Calculated properties

r2SCAN predicts that Ba2LaTaO6 (R-3) (+2.4% [1-100] uniaxial strain) (remark: doubtful: the cells may differ in a second way, such as a distortion that only some of them made, so their differences needn't come from the stated change) has a uniaxial stress σ (positive in tension) of 2.942 GPa.
RPA@r2SCAN gives Ca3BN3 (P4/mmm) a ΔHf of -1.15 eV per atom.
HSEsol gives Zr2S (Cmcm) a volume per atom of 19.7 Å³ per atom.
PBEsol predicts that CaAg3Ga (I4mm) has a volume per atom of 20.3 Å³ per atom.
r2SCAN gives PdAg (Pmmn) a density ρ of 11.07 g cm⁻³, a ⟨dNN⟩ of 2.792 Å, a cell parameter a of 2.821 Å, a b of 4.667 Å, a c-axis lattice parameter of 4.884 Å and an average distance from the Pd site to its 12 nearest neighbors of 2.830 Å.
HLE16 gives BaAg2SiTe2SSe (Cm) an average electron effective mass of 0.27 m₀.
HSE06 gives La2YCu3O6 (C2/m) a volume per atom of 17.1 Å³ per atom.
r2SCAN gives TiCoBi (F-43m) a directional harmonic mean hole mass ⟨1/mh*⟩⁻¹ of 0.620 m₀, a Voigt–Reuss–Hill shear modulus of 62.05 GPa, a Young's modulus E in the Hill approximation of 161.6 GPa, an elastic tensor component C11 of 248.7 GPa and an elastic tensor component C12 of 80.02 GPa.
TM predicts that SrZnSi (P63/mmc) has a DOS near EF (about ±0.2 eV) of 0.238 states/eV per atom.
TASK predicts that Al4GaNPAs3 (Cm) has a theoretical Eg of 1.35 eV.
PBEsol gives MgLa2TiO6 (R-3) a theoretical Eg of 3.27 eV.
LDA gives ordered Cd0.5Zn0.5GeO2 (Pm) (remark: doubtful: it relaxed to a cell whose proportions differ from the given one's by over 8%) a directional harmonic mean hole mass ⟨1/mh*⟩⁻¹ of 1.004 m₀ and a highest Γ-point phonon frequency of the simulation cell of 662.5 cm⁻¹.
PBEsol gives SbSeO (I4/mmm) a theoretical Eg of 0.00 eV.
PBEsol predicts that RbHSe (P-1) has a highest Γ-point phonon frequency of the simulation cell of 2276 cm⁻¹.
MACE-MPA-0 (machine-learned potential) predicts that Y3As2Bi (P-3m1) has a minimum optical phonon frequency ω_min at the Γ point (imaginary modes negative) of 76.94 cm⁻¹.
PBEsol predicts that RbNa2BiBr6 (R3) (remark: without LO-TO splitting) has a highest-frequency Γ mode without LO–TO splitting of 165 cm⁻¹.